Relaxed structures from a DFT study of B at the coincidence interface of Mo(110) with two sheets of graphene

They can include metastable forms and reference structures, such as a clean host or a free molecule. Learned potentials proposed many of the starting structures, and made any amorphous part.

A periodic cell (1 B and 128 Mo atoms), relaxed in r2SCAN+rVV10:
129
Lattice="12.5754 0 0 0 12.5754 0 0 0 12.5754" pbc="T T T"
B 1.572 0 0.001
Mo 3.549 0 0
Mo 6.362 0 0
Mo 9.357 0 0.003
Mo 12.17 0.001 0.004
Mo 3.163 3.145 0.001
Mo 12.556 3.145 0.002
Mo 6.3 3.157 0.001
Mo 9.419 3.156 0.002
Mo 0.003 6.288 0.002
Mo 3.141 6.287 0.001
Mo 6.286 6.287 0.001
Mo 9.433 6.288 0.001
Mo 3.164 9.431 0.001
Mo 6.3 9.419 0.001
Mo 9.419 9.419 0.002
Mo 12.556 9.431 0.002
Mo 1.571 1.558 1.558
Mo 4.766 1.613 1.615
Mo 7.86 1.584 1.587
Mo 10.954 1.614 1.616
Mo 1.573 4.708 1.569
Mo 4.715 4.724 1.575
Mo 7.86 4.724 1.577
Mo 11.005 4.725 1.576
Mo 1.572 7.869 1.57
Mo 4.715 7.851 1.575
Mo 7.86 7.853 1.578
Mo 11.005 7.852 1.576
Mo 1.572 11.019 1.557
Mo 4.764 10.962 1.614
Mo 7.859 10.991 1.586
Mo 10.954 10.963 1.615
Mo 3.163 0.001 3.145
Mo 12.556 0 3.147
Mo 0.003 6.288 3.146
Mo 3.142 6.288 3.144
Mo 6.285 6.288 3.147
Mo 9.434 6.288 3.147
Mo 6.3 0 3.157
Mo 9.419 0 3.159
Mo 3.145 3.15 3.151
Mo 6.291 3.158 3.158
Mo 9.428 3.158 3.16
Mo 12.573 3.151 3.152
Mo -0.001 9.425 3.152
Mo 3.146 9.425 3.151
Mo 6.291 9.419 3.158
Mo 9.428 9.418 3.159
Mo 1.572 1.569 4.708
Mo 4.715 1.574 4.726
Mo 7.859 1.576 4.725
Mo 11.005 1.574 4.726
Mo 1.572 4.714 4.715
Mo 4.714 4.717 4.718
Mo 7.859 4.718 4.719
Mo 11.006 4.717 4.719
Mo 1.572 7.862 4.715
Mo 4.714 7.859 4.719
Mo 7.859 7.858 4.719
Mo 11.006 7.858 4.719
Mo 1.573 11.006 4.708
Mo 4.715 11.002 4.725
Mo 7.859 10.999 4.725
Mo 11.005 11.003 4.726
Mo 0.003 0 6.29
Mo 3.14 0 6.288
Mo 6.286 0 6.289
Mo 9.433 0 6.289
Mo 0.002 3.144 6.29
Mo 3.141 3.144 6.289
Mo 6.285 3.147 6.289
Mo 9.433 3.146 6.29
Mo 0.005 6.288 6.29
Mo 3.139 6.288 6.288
Mo 6.283 6.288 6.289
Mo 9.436 6.288 6.289
Mo 0.003 9.432 6.29
Mo 3.142 9.432 6.289
Mo 6.286 9.429 6.289
Mo 9.434 9.429 6.289
Mo 1.571 1.569 7.87
Mo 4.714 1.573 7.852
Mo 7.86 1.576 7.853
Mo 11.004 1.574 7.853
Mo 1.572 4.714 7.863
Mo 4.714 4.717 7.859
Mo 7.86 4.718 7.859
Mo 11.005 4.717 7.859
Mo 1.572 7.861 7.864
Mo 4.713 7.858 7.859
Mo 7.86 7.857 7.859
Mo 11.005 7.858 7.86
Mo 1.572 11.006 7.87
Mo 4.714 11.002 7.852
Mo 7.86 10.999 7.853
Mo 11.004 11.002 7.852
Mo 3.163 0 9.431
Mo 6.3 0 9.42
Mo 9.419 0 9.421
Mo 12.556 0 9.434
Mo 3.145 3.15 9.426
Mo 6.291 3.157 9.419
Mo 9.428 3.157 9.42
Mo 12.573 3.15 9.427
Mo 0.002 6.288 9.434
Mo 3.141 6.288 9.433
Mo 6.285 6.287 9.431
Mo 9.434 6.287 9.431
Mo 3.146 9.424 9.427
Mo 6.291 9.417 9.418
Mo 9.428 9.418 9.42
Mo 12.574 9.426 9.428
Mo 1.572 1.557 11.021
Mo 4.765 1.612 10.963
Mo 7.86 1.584 10.992
Mo 10.955 1.613 10.964
Mo 1.571 4.707 11.008
Mo 4.714 4.723 11.002
Mo 7.859 4.723 11
Mo 11.004 4.724 11.004
Mo 1.571 7.868 11.009
Mo 4.714 7.851 11.002
Mo 7.859 7.852 11.001
Mo 11.004 7.851 11.003
Mo 1.573 11.018 11.02
Mo 4.765 10.961 10.962
Mo 7.859 10.991 10.991
Mo 10.953 10.962 10.964

A periodic cell (1 B and 127 Mo atoms), relaxed in r2SCAN+rVV10:
128
Lattice="12.5754 0 0 0 12.5754 0 0 0 12.5754" pbc="T T T"
Mo 6.289 0.001 0.001
Mo 3.14 3.141 0.002
Mo 6.288 3.144 0.001
Mo 9.437 3.14 0.003
Mo 0.001 6.289 0.001
Mo 3.143 6.289 0.001
Mo 6.289 6.289 0.003
Mo 9.434 6.289 0.001
Mo 3.141 9.438 0.002
Mo 6.289 9.435 0.001
Mo 9.437 9.437 0.003
B 12.564 0.003 0.394
Mo 1.556 1.557 1.563
Mo 4.712 1.572 1.572
Mo 7.864 1.572 1.573
Mo 11.018 1.56 1.565
Mo 1.571 4.713 1.571
Mo 4.714 4.715 1.574
Mo 7.864 4.714 1.573
Mo 11.007 4.713 1.573
Mo 1.571 7.866 1.572
Mo 4.714 7.864 1.574
Mo 7.864 7.864 1.573
Mo 11.006 7.865 1.573
Mo 1.558 11.021 1.562
Mo 4.713 11.008 1.571
Mo 7.864 11.007 1.573
Mo 11.017 11.018 1.568
Mo 0.001 0.001 3.096
Mo 3.143 0.002 3.143
Mo 6.288 0.002 3.143
Mo 9.434 0.002 3.143
Mo 0.002 3.143 3.142
Mo 3.142 3.143 3.143
Mo 6.288 3.143 3.142
Mo 9.435 3.144 3.146
Mo 0.002 6.29 3.144
Mo 3.142 6.29 3.142
Mo 9.436 6.29 3.143
Mo 0.001 9.435 3.143
Mo 3.142 9.436 3.143
Mo 6.288 9.436 3.142
Mo 9.435 9.437 3.145
Mo 6.289 6.29 3.151
Mo 1.571 1.573 4.713
Mo 4.714 1.574 4.715
Mo 7.863 1.573 4.716
Mo 11.005 1.573 4.714
Mo 1.573 4.715 4.715
Mo 4.717 4.718 4.719
Mo 7.86 4.718 4.718
Mo 11.005 4.716 4.716
Mo 1.574 7.864 4.715
Mo 4.717 7.861 4.718
Mo 7.861 7.862 4.718
Mo 11.005 7.863 4.715
Mo 1.572 11.006 4.714
Mo 4.715 11.005 4.715
Mo 7.863 11.006 4.716
Mo 11.005 11.005 4.715
Mo 0.001 0.002 6.284
Mo 3.142 0.001 6.287
Mo 6.289 0.002 6.291
Mo 9.436 0.002 6.286
Mo 0.002 3.144 6.287
Mo 3.143 3.143 6.292
Mo 6.289 3.15 6.29
Mo 9.436 3.143 6.293
Mo 0.002 6.289 6.29
Mo 3.149 6.289 6.289
Mo 6.289 6.289 6.292
Mo 9.429 6.29 6.29
Mo 0.002 9.435 6.287
Mo 3.143 9.436 6.292
Mo 6.29 9.429 6.289
Mo 9.436 9.436 6.293
Mo 1.571 1.571 7.862
Mo 4.713 1.571 7.866
Mo 7.866 1.572 7.867
Mo 11.008 1.571 7.863
Mo 1.571 4.714 7.866
Mo 4.717 4.717 7.864
Mo 7.862 4.717 7.863
Mo 11.006 4.713 7.866
Mo 1.572 7.865 7.866
Mo 4.718 7.861 7.863
Mo 7.862 7.861 7.864
Mo 11.007 7.865 7.866
Mo 1.571 11.007 7.862
Mo 4.713 11.006 7.866
Mo 7.866 11.006 7.866
Mo 11.008 11.007 7.864
Mo 3.14 0.001 9.437
Mo 6.29 0.001 9.437
Mo 9.44 0.001 9.436
Mo 0.002 3.139 9.437
Mo 3.137 3.136 9.442
Mo 6.289 3.143 9.436
Mo 9.441 3.137 9.444
Mo 0.001 6.289 9.436
Mo 3.143 6.289 9.435
Mo 6.289 6.289 9.432
Mo 9.435 6.289 9.436
Mo 0.001 9.439 9.437
Mo 3.137 9.44 9.443
Mo 6.29 9.435 9.435
Mo 9.442 9.441 9.444
Mo 0.003 0.001 9.466
Mo 1.561 1.561 11.017
Mo 4.715 1.571 11.009
Mo 7.864 1.569 11.01
Mo 11.019 1.558 11.021
Mo 1.571 4.714 11.009
Mo 4.714 4.714 11.007
Mo 7.865 4.714 11.006
Mo 11.008 4.714 11.01
Mo 1.57 7.864 11.01
Mo 4.714 7.865 11.007
Mo 7.864 7.863 11.007
Mo 11.008 7.864 11.01
Mo 1.559 11.017 11.018
Mo 4.715 11.008 11.009
Mo 7.865 11.007 11.009
Mo 11.021 11.02 11.021
Mo 3.099 0.002 12.571
Mo 9.481 0.001 12.571
Mo 0.001 3.098 12.57
Mo 0.001 9.481 12.571

A periodic cell (1 B, 88 C and 96 Mo atoms), relaxed in r2SCAN+rVV10 with the first 60 atoms held:
185
Lattice="1.8149 10.2666 0 -9.9819 5.1333 0 1.5356 -0.8638 19.158" pbc="T T T"
C -5.473 10.73 13.515
C -4.086 11.024 13.556
C -4.894 8.398 13.664
C -3.52 8.694 13.7
C -5.863 9.403 13.68
C -3.122 10.023 13.72
C -6.438 11.729 13.681
C -6.036 13.057 13.738
C -4.665 13.352 13.743
C -3.699 12.345 13.768
C -5.284 7.086 13.942
C -6.088 4.4 14.004
C 2.191 6.304 14.019
C -2.564 7.698 13.98
C -7.204 9.109 14.049
C -6.99 14.052 14.034
C -4.173 2.376 14.132
C -4.732 4.732 14.127
C -8.411 5.111 14.133
C -7.046 5.419 14.098
C -4.325 6.07 14.054
C -2.96 6.374 14.087
C -6.639 6.76 14.107
C -1.772 10.313 14.091
C 1.794 4.966 14.169
C 1.209 7.289 14.19
C -7.604 7.77 14.231
C -1.184 7.99 14.183
C 1.611 8.627 14.218
C -0.783 9.33 14.216
C 0.599 0.989 14.321
C -1.795 1.696 14.327
C 0.995 2.318 14.279
C -3.769 3.719 14.279
C -2.386 4.034 14.284
C 0.403 4.657 14.289
C -1.989 5.363 14.285
C -0.193 6.996 14.263
C 0.618 9.624 14.3
C -1.373 11.651 14.26
C -0.797 0.695 14.408
C -1.396 3.029 14.396
C 0.005 3.324 14.389
C -0.593 5.658 14.356
Mo -6.158 7.075 16.447
Mo 1.085 1.962 16.542
Mo -7.962 4.524 16.469
Mo -5.227 4.489 16.457
Mo -2.489 4.467 16.54
Mo -3.43 7.044 16.461
Mo 2.043 7.047 16.482
Mo -0.707 7.073 16.534
Mo -7.042 9.609 16.457
Mo -4.327 9.641 16.536
Mo -1.64 9.649 16.503
Mo 1.114 9.608 16.546
Mo -5.235 12.199 16.531
Mo -2.529 12.222 16.48
Mo -1.604 1.899 16.568
Mo 0.206 4.518 16.552
Mo -0.415 2.799 1.746
Mo -9.499 5.368 1.738
Mo -6.786 5.38 1.724
Mo -4.058 5.378 1.739
Mo -1.324 5.371 1.745
Mo -7.684 7.936 1.726
Mo -4.963 7.939 1.734
Mo 0.487 7.942 1.744
Mo -8.591 10.504 1.736
Mo -5.868 10.5 1.722
Mo -3.135 10.491 1.736
Mo -6.773 13.068 1.728
Mo -4.053 13.071 1.731
Mo -3.145 2.802 1.753
Mo -2.225 7.931 1.751
Mo -0.42 10.503 1.754
Mo -7.673 4.105 3.93
Mo -7.694 11.774 3.932
Mo -4.931 11.769 3.921
Mo -1.325 1.52 3.986
Mo -4.962 4.098 3.954
Mo -2.23 4.102 3.968
Mo 0.477 4.096 3.974
Mo -8.601 6.659 3.969
Mo -5.878 6.662 3.954
Mo -3.137 6.655 3.972
Mo -0.413 6.667 3.986
Mo -6.786 9.219 3.954
Mo -4.045 9.22 3.954
Mo -1.319 9.224 3.984
Mo 1.397 9.225 3.976
Mo -2.221 11.793 3.972
Mo -6.655 12.986 6.014
Mo -4.973 7.936 6.149
Mo -5.871 10.479 6.142
Mo 0.476 0.225 6.246
Mo -3.146 2.845 6.192
Mo -0.446 2.836 6.215
Mo -6.797 5.369 6.185
Mo -4.058 5.388 6.173
Mo -1.336 5.394 6.235
Mo 1.383 5.394 6.214
Mo -7.726 7.926 6.187
Mo -2.241 7.954 6.211
Mo -3.128 10.526 6.171
Mo -0.413 10.532 6.246
Mo -4.012 13.093 6.181
Mo 0.495 7.964 6.263
B 2.145 8.711 7.533
Mo -1.398 1.593 8.317
Mo -5.897 6.63 8.313
Mo -6.781 9.186 8.311
Mo -4.101 9.25 8.307
Mo -4.966 11.809 8.288
Mo -7.732 4.144 8.37
Mo -4.931 4.09 8.36
Mo -2.228 4.149 8.363
Mo 0.487 4.139 8.402
Mo -8.657 6.716 8.41
Mo -3.173 6.697 8.364
Mo -1.415 9.255 8.411
Mo -7.689 11.845 8.392
Mo -2.246 11.805 8.4
Mo -0.437 6.691 8.457
Mo 1.183 9.394 9.219
C -4.988 10.457 10.414
C -5.792 7.829 10.463
C -4.391 8.122 10.473
C -3.995 9.456 10.533
C -6.387 10.158 10.491
C -4.584 11.794 10.519
C -5.583 12.789 10.537
C -6.991 3.861 10.606
C -5.586 4.153 10.61
C -5.191 5.491 10.557
C -6.188 6.496 10.565
C -3.411 7.113 10.64
C -8.175 8.521 10.627
C -6.787 8.833 10.563
C -2.606 9.772 10.61
C -7.37 11.165 10.641
C 1.238 5.724 10.709
C -3.802 5.782 10.687
C -7.582 6.194 10.66
C -2.037 7.425 10.669
C -1.636 8.773 10.746
C -3.19 12.094 10.66
C -6.969 12.488 10.704
C -4.6 3.163 10.761
C 0.828 4.385 10.77
C -7.971 4.848 10.751
C -1.081 6.411 10.841
C -8.569 7.182 10.811
C -2.207 11.108 10.803
C 0.279 6.737 10.862
C -2.846 4.781 10.982
C -1.484 5.084 11.023
C -3.249 3.459 11.098
C -0.519 4.078 11.068
C 0.684 8.058 11.081
C 2.066 8.35 11.058
C -0.288 9.075 11.067
C 2.467 9.684 11.094
C 0.069 1.766 11.181
C -0.872 11.406 11.193
C -0.321 0.425 11.266
C -2.29 2.464 11.31
C -0.902 2.758 11.299
C 0.101 10.401 11.278
Mo -6.163 3.22 18.647
Mo -7.053 5.782 18.641
Mo -4.332 5.793 18.637
Mo -5.225 8.355 18.641
Mo -6.144 10.933 18.65
Mo 0.211 0.652 18.71
Mo -3.446 3.215 18.678
Mo -0.698 3.222 18.724
Mo 2.047 3.229 18.671
Mo -1.61 5.788 18.699
Mo 1.134 5.797 18.677
Mo -2.51 8.339 18.67
Mo 0.207 8.348 18.682
Mo 2.923 8.359 18.675
Mo -3.433 10.906 18.663
Mo -0.72 10.906 18.689

A periodic cell (88 C and 96 Mo atoms), relaxed in r2SCAN+rVV10 with the first 60 atoms held:
184
Lattice="1.8149 10.2666 0 -9.9819 5.1333 0 1.5356 -0.8638 19.158" pbc="T T T"
C -5.473 10.73 13.515
C -4.086 11.024 13.556
C -4.894 8.398 13.664
C -3.52 8.694 13.7
C -5.863 9.403 13.68
C -3.122 10.023 13.72
C -6.438 11.729 13.681
C -6.036 13.057 13.738
C -4.665 13.352 13.743
C -3.699 12.345 13.768
C -5.284 7.086 13.942
C -6.088 4.4 14.004
C 2.191 6.304 14.019
C -2.564 7.698 13.98
C -7.204 9.109 14.049
C -6.99 14.052 14.034
C -4.173 2.376 14.132
C -4.732 4.732 14.127
C -8.411 5.111 14.133
C -7.046 5.419 14.098
C -4.325 6.07 14.054
C -2.96 6.374 14.087
C -6.639 6.76 14.107
C -1.772 10.313 14.091
C 1.794 4.966 14.169
C 1.209 7.289 14.19
C -7.604 7.77 14.231
C -1.184 7.99 14.183
C 1.611 8.627 14.218
C -0.783 9.33 14.216
C 0.599 0.989 14.321
C -1.795 1.696 14.327
C 0.995 2.318 14.279
C -3.769 3.719 14.279
C -2.386 4.034 14.284
C 0.403 4.657 14.289
C -1.989 5.363 14.285
C -0.193 6.996 14.263
C 0.618 9.624 14.3
C -1.373 11.651 14.26
C -0.797 0.695 14.408
C -1.396 3.029 14.396
C 0.005 3.324 14.389
C -0.593 5.658 14.356
Mo -6.158 7.075 16.447
Mo 1.085 1.962 16.542
Mo -7.962 4.524 16.469
Mo -5.227 4.489 16.457
Mo -2.489 4.467 16.54
Mo -3.43 7.044 16.461
Mo 2.043 7.047 16.482
Mo -0.707 7.073 16.534
Mo -7.042 9.609 16.457
Mo -4.327 9.641 16.536
Mo -1.64 9.649 16.503
Mo 1.114 9.608 16.546
Mo -5.235 12.199 16.531
Mo -2.529 12.222 16.48
Mo -1.604 1.899 16.568
Mo 0.206 4.518 16.552
Mo -0.412 2.792 1.747
Mo -9.497 5.361 1.747
Mo -6.789 5.372 1.737
Mo -4.06 5.37 1.744
Mo -1.322 5.364 1.748
Mo -7.68 7.932 1.732
Mo -4.963 7.934 1.737
Mo -8.588 10.503 1.748
Mo -5.872 10.5 1.735
Mo -3.147 10.494 1.748
Mo -6.778 13.066 1.739
Mo -4.06 13.066 1.743
Mo -3.149 2.798 1.754
Mo -2.226 7.926 1.752
Mo 0.49 7.934 1.754
Mo -0.423 10.499 1.754
Mo -1.329 1.514 3.984
Mo -7.689 4.083 3.968
Mo -4.965 4.088 3.959
Mo -2.226 4.083 3.971
Mo 0.486 4.086 3.976
Mo -8.6 6.647 3.977
Mo -3.133 6.644 3.97
Mo -5.879 6.652 3.96
Mo -0.411 6.654 3.989
Mo -6.783 9.216 3.962
Mo -4.048 9.216 3.956
Mo -1.322 9.216 3.978
Mo 1.39 9.217 3.987
Mo -7.684 11.79 3.977
Mo -4.969 11.79 3.968
Mo -2.228 11.783 3.976
Mo -4.961 7.931 6.149
Mo -5.872 10.502 6.149
Mo 0.486 0.226 6.229
Mo -3.149 2.823 6.193
Mo -0.43 2.804 6.221
Mo -6.786 5.36 6.184
Mo -4.057 5.366 6.171
Mo -1.327 5.355 6.232
Mo 1.39 5.369 6.214
Mo -7.703 7.926 6.19
Mo -2.223 7.925 6.197
Mo 0.491 7.934 6.25
Mo -3.123 10.51 6.171
Mo -0.377 10.491 6.245
Mo -6.813 13.092 6.224
Mo -4.042 13.076 6.176
Mo -1.371 1.55 8.312
Mo -7.664 4.116 8.328
Mo -5.863 6.624 8.324
Mo -6.754 9.194 8.325
Mo -4.071 9.232 8.298
Mo -4.939 11.796 8.29
Mo -4.936 4.075 8.36
Mo -2.231 4.11 8.365
Mo 0.506 4.096 8.407
Mo -0.394 6.629 8.419
Mo -8.613 6.677 8.379
Mo -3.156 6.662 8.352
Mo -1.376 9.194 8.352
Mo -7.648 11.786 8.373
Mo -2.225 11.779 8.377
Mo 1.308 9.289 8.923
C -4.906 10.36 10.428
C -5.705 7.73 10.493
C -4.306 8.023 10.46
C -3.913 9.361 10.523
C -6.299 10.057 10.529
C -4.497 11.699 10.527
C -5.487 12.691 10.535
C -6.894 3.764 10.595
C -5.495 4.059 10.629
C -5.101 5.394 10.573
C -7.489 6.099 10.633
C -6.096 6.401 10.581
C -3.325 7.017 10.633
C -1.95 7.327 10.638
C -6.698 8.736 10.588
C -2.526 9.677 10.554
C -7.283 11.066 10.646
C -6.875 12.386 10.639
C -7.87 4.753 10.699
C -3.713 5.686 10.698
C -8.083 8.429 10.665
C -1.553 8.677 10.659
C -2.12 11.013 10.735
C -3.104 11.999 10.652
C -4.508 3.066 10.756
C 0.923 4.294 10.832
C 1.329 5.627 10.766
C -0.996 6.32 10.849
C 0.366 6.638 10.832
C -8.473 7.088 10.803
C 0.774 7.971 10.903
C 2.145 8.263 10.869
C -0.19 8.988 10.866
C 2.549 9.59 10.902
C -2.757 4.688 10.998
C -0.23 0.33 11.103
C 0.162 1.667 11.132
C -3.157 3.363 11.089
C -0.427 3.987 11.111
C -1.394 4.996 11.055
C 0.208 10.308 11.06
C -0.771 11.315 11.056
C -2.193 2.363 11.254
C -0.809 2.66 11.286
Mo -7.051 5.778 18.643
Mo -4.331 5.792 18.639
Mo -5.226 8.354 18.647
Mo 0.212 0.649 18.712
Mo -6.164 3.217 18.652
Mo -3.449 3.212 18.684
Mo -0.699 3.217 18.726
Mo 2.047 3.225 18.673
Mo -1.609 5.785 18.701
Mo 1.135 5.792 18.678
Mo -2.511 8.34 18.675
Mo 0.206 8.345 18.686
Mo 2.923 8.356 18.677
Mo -6.143 10.931 18.656
Mo -3.436 10.904 18.667
Mo -0.723 10.904 18.691

A periodic cell (1 B, 88 C and 96 Mo atoms), relaxed in r2SCAN+rVV10 with the first 60 atoms held:
185
Lattice="1.8149 10.2666 0 -9.9819 5.1333 0 1.5356 -0.8638 19.158" pbc="T T T"
C -5.473 10.73 13.515
C -4.086 11.024 13.556
C -4.894 8.398 13.664
C -3.52 8.694 13.7
C -5.863 9.403 13.68
C -3.122 10.023 13.72
C -6.438 11.729 13.681
C -6.036 13.057 13.738
C -4.665 13.352 13.743
C -3.699 12.345 13.768
C -5.284 7.086 13.942
C -6.088 4.4 14.004
C 2.191 6.304 14.019
C -2.564 7.698 13.98
C -7.204 9.109 14.049
C -6.99 14.052 14.034
C -4.173 2.376 14.132
C -4.732 4.732 14.127
C -8.411 5.111 14.133
C -7.046 5.419 14.098
C -4.325 6.07 14.054
C -2.96 6.374 14.087
C -6.639 6.76 14.107
C -1.772 10.313 14.091
C 1.794 4.966 14.169
C 1.209 7.289 14.19
C -7.604 7.77 14.231
C -1.184 7.99 14.183
C 1.611 8.627 14.218
C -0.783 9.33 14.216
C 0.599 0.989 14.321
C -1.795 1.696 14.327
C 0.995 2.318 14.279
C -3.769 3.719 14.279
C -2.386 4.034 14.284
C 0.403 4.657 14.289
C -1.989 5.363 14.285
C -0.193 6.996 14.263
C 0.618 9.624 14.3
C -1.373 11.651 14.26
C -0.797 0.695 14.408
C -1.396 3.029 14.396
C 0.005 3.324 14.389
C -0.593 5.658 14.356
Mo -6.158 7.075 16.447
Mo 1.085 1.962 16.542
Mo -7.962 4.524 16.469
Mo -5.227 4.489 16.457
Mo -2.489 4.467 16.54
Mo -3.43 7.044 16.461
Mo 2.043 7.047 16.482
Mo -0.707 7.073 16.534
Mo -7.042 9.609 16.457
Mo -4.327 9.641 16.536
Mo -1.64 9.649 16.503
Mo 1.114 9.608 16.546
Mo -5.235 12.199 16.531
Mo -2.529 12.222 16.48
Mo -1.604 1.899 16.568
Mo 0.206 4.518 16.552
Mo -0.415 2.794 1.749
Mo -9.493 5.361 1.742
Mo -6.785 5.369 1.724
Mo -4.058 5.371 1.74
Mo -7.688 7.935 1.725
Mo -4.964 7.937 1.728
Mo -2.223 7.924 1.745
Mo 0.493 7.928 1.743
Mo -8.589 10.496 1.746
Mo -5.87 10.498 1.732
Mo -3.138 10.491 1.741
Mo -6.774 13.061 1.732
Mo -4.052 13.06 1.736
Mo -3.139 2.796 1.756
Mo -1.317 5.358 1.751
Mo -0.421 10.498 1.756
Mo -4.968 4.076 3.933
Mo -5.895 6.67 3.927
Mo -3.127 6.662 3.939
Mo -1.322 1.518 3.988
Mo -7.68 4.081 3.958
Mo -2.231 4.079 3.982
Mo 0.486 4.078 3.985
Mo -8.6 6.647 3.975
Mo -0.419 6.636 3.99
Mo -6.777 9.215 3.958
Mo -4.037 9.217 3.954
Mo -1.31 9.206 3.979
Mo 1.394 9.205 3.969
Mo -7.684 11.783 3.972
Mo -4.95 11.779 3.955
Mo -2.223 11.784 3.976
Mo -4.164 5.453 6.032
Mo -5.851 10.503 6.144
Mo 0.497 0.205 6.203
Mo -3.124 2.825 6.239
Mo 1.397 5.345 6.209
Mo -6.804 5.357 6.192
Mo -7.691 7.915 6.186
Mo -2.225 7.912 6.218
Mo 0.497 7.915 6.237
Mo -4.953 7.957 6.152
Mo -3.095 10.516 6.179
Mo -0.385 10.476 6.216
Mo -6.771 13.058 6.17
Mo -4.023 13.083 6.182
Mo -0.421 2.777 6.26
Mo -1.336 5.346 6.266
B -2.971 4.601 7.552
Mo -1.26 1.458 8.325
Mo -5.852 6.643 8.317
Mo -6.725 9.198 8.317
Mo -4.044 9.273 8.305
Mo -7.64 11.738 8.346
Mo -4.926 11.828 8.293
Mo -4.891 4.037 8.383
Mo 0.571 4.048 8.437
Mo -7.702 4.1 8.358
Mo -8.573 6.641 8.429
Mo -3.133 6.609 8.409
Mo -1.329 9.186 8.389
Mo 1.382 9.15 8.393
Mo -2.163 11.741 8.393
Mo -0.389 6.606 8.453
Mo -2.029 3.952 9.267
C -5.056 10.671 10.43
C -5.861 8.042 10.457
C -4.463 8.342 10.503
C -4.062 9.667 10.539
C -6.458 10.378 10.456
C -4.66 12.004 10.524
C -5.657 13.009 10.501
C -7.079 4.08 10.598
C -5.676 4.373 10.635
C -5.271 5.713 10.611
C -6.266 6.707 10.578
C -6.855 9.044 10.561
C -2.674 9.981 10.554
C -7.44 11.387 10.606
C -3.266 12.31 10.603
C -7.049 12.72 10.605
C 1.167 5.935 10.658
C -7.659 6.409 10.733
C -3.483 7.333 10.664
C -2.11 7.638 10.697
C -8.239 8.729 10.707
C -1.7 8.979 10.705
C -2.275 11.321 10.736
C -4.695 3.386 10.758
C 0.772 4.592 10.808
C -8.063 5.072 10.772
C -3.885 6.013 10.764
C 0.207 6.95 10.788
C 1.345 2.262 10.908
C -1.151 6.626 10.859
C 0.613 8.286 10.893
C 1.973 8.592 10.877
C -0.348 9.299 10.943
C -3.34 3.681 11.13
C -0.578 4.294 11.137
C -2.937 5.016 11.107
C -1.553 5.309 11.122
C 2.374 9.91 11.057
C -0.936 11.603 11.125
C 0.035 10.611 11.226
C -0.396 0.634 11.305
C 0.008 1.964 11.281
C -2.363 2.674 11.282
C -0.968 2.966 11.353
Mo -6.164 3.216 18.647
Mo -7.052 5.779 18.642
Mo -4.332 5.79 18.637
Mo -5.225 8.354 18.642
Mo 0.214 0.647 18.711
Mo -3.446 3.21 18.681
Mo -0.698 3.216 18.724
Mo 2.047 3.225 18.673
Mo -1.608 5.784 18.7
Mo 1.136 5.789 18.678
Mo -2.511 8.338 18.672
Mo 0.207 8.343 18.682
Mo 2.922 8.354 18.678
Mo -6.142 10.929 18.652
Mo -3.433 10.903 18.664
Mo -0.72 10.904 18.689
